gas-phase reaction SnCl4(C2H4) → SnCl4 + C2H4 | ωB97M-V//PBE0-D3(BJ) (remark: not checked against measurements; a ligand is only loosely held) | DH_298 (bond dissociation enthalpy): 10.0 kJ/mol | Gibbs energy change on reaction at 298 K and 1 bar: -22 kJ/mol | Gibbs energy change on reaction at 500 K and 1 bar: -46 kJ/mol | Gibbs energy change on reaction at 700 K and 1 bar: -71 kJ/mol
gas-phase reaction Ti(NMe2)4(OMe2) → Ti(NMe2)4 + Me2O | PBE0-D3(BJ) (remark: not checked against measurements; a ligand is only loosely held) | DH_298 (bond dissociation enthalpy): 13.6 kJ/mol | reaction entropy change at 298 K, 1 bar: 142 J/(mol K)
the gas-phase reaction IrCp(CO)(SMe2) → IrCp(CO) + Me2S | ωB97M-V//PBE0-D3(BJ) (remark: not checked against measurements; a ground state's spin is unsure) | DH_298 (bond dissociation enthalpy): 202.6 kJ/mol | Gibbs energy change on reaction at 298 K and 1 bar: 145 kJ/mol | Gibbs energy change on reaction at 500 K and 1 bar: 105 kJ/mol | Gibbs energy change on reaction at 700 K and 1 bar: 66 kJ/mol
gas-phase reaction Cu(iPrCp) → Cu + iPrCp | PBE0-D3(BJ) (remark: not checked against measurements) | DH_298 (bond dissociation enthalpy): 198.5 kJ/mol | reaction entropy change at 298 K, 1 bar: 138 J/(mol K)
gas-phase reaction HfCp(OH)3 → HfCp(OH)2 + OH | PBE0-D3(BJ) (remark: not checked against measurements) | DH_298 (bond dissociation enthalpy): 497.6 kJ/mol | reaction entropy change at 298 K, 1 bar: 140 J/(mol K)
gas-phase reaction WF4 → WF3 + F | CCSD(T)//PBE0-D3(BJ) | DH_298 (bond dissociation enthalpy): 524.0 kJ/mol
the gas-phase reaction SiH3(OSiMe3) → SiH3 + OSiMe3 | PBE0-D3(BJ) (remark: not checked against measurements) | DH_298 (bond dissociation enthalpy): 508.5 kJ/mol | reaction entropy change at 298 K, 1 bar: 159 J/(mol K)
gas-phase reaction LuEt3 → LuEt2 + Et | ωB97M-V//PBE0-D3(BJ) (remark: not checked against measurements) | DH_298 (bond dissociation enthalpy): 275.0 kJ/mol | Gibbs energy change on reaction at 298 K and 1 bar: 213 kJ/mol | Gibbs energy change on reaction at 500 K and 1 bar: 170 kJ/mol | Gibbs energy change on reaction at 700 K and 1 bar: 129 kJ/mol